DFT results

* MoLa$_{6}$O$_{12}$ (R$\bar{3}$): hybrid DFT (HSE06) volume 16 Å³ per atom